{"compound": "amorphous Sb42Ge20Sn8Se30", "method": "r2SCAN with HSE06's shift", "remark": "a learned potential made the glass; this method failed a lab check: Tauc gap, between like materials", "computed Tauc gap [eV]": 0.297}
{"compound": "amorphous As24Ge11.5Si11Se53.5", "method": "HSE06 hybrid DFT", "remark": "a learned potential made the glass", "computed E_g excluding tail states [eV]": 2.30}